At the r²SCAN level, trigonal SrBaCu₂As₂ (space group P-3m1) shows a C33 of 92.15 GPa, a C44 of 37.18 GPa, a νH of 0.221, a longitudinal sound speed in the polycrystalline material of 4.447 km s⁻¹, an aggregate shear-wave velocity VS of 2.661 km s⁻¹ and an elastic-constant Debye temperature TD of 305.3 K.

At the PBEsol level, orthorhombic Cu₂InGaSe₂S₂ (space group Fmm2) (-1.5% uniaxial deformation along [010]) shows a lowest zone-centre optic mode frequency (negative when imaginary) of 57.52 cm-1.

According to HSE06, trigonal BaMnWO₆ (space group P312) (under uniaxial strain of +2% in the [11-20] direction, other dimensions fixed) has a ⟨dNN⟩ of 1.993 angstrom, a minimum first-shell distance around Ba of 2.703 angstrom and a maximum first-shell Ba–neighbour separation r_max of 2.732 angstrom.

At the PBEsol level, cubic Au₃Cu (space group Pm-3m) (under +1.2% shear between [110] and [001]) (remark: doubtful: the k-mesh, or the interpolation on it, may be too coarse) shows a mean density of states in a window of roughly ±0.2 eV centred on EF of 0.313 states/eV per atom and a mean carrier speed at the Fermi energy of 8.290 10⁵ m/s.